First-principles data

Q: What does LAK ΔSCF on r2SCAN geometries give for an O atom (neighbours In at 2.13 Å (which has 6 O), In at 2.16 Å (6 O), In at 2.16 Å (6 O), In at 2.18 Å (6 O)) in a-InGaO (In:Ga = 3:1) (pristine, quenched model 1) (remark: not checked against measurements; a learned potential made the glass)?
A: The core-level O 1s binding-energy shift (relative to its element's mean in the defect-free film) is 0.27 eV.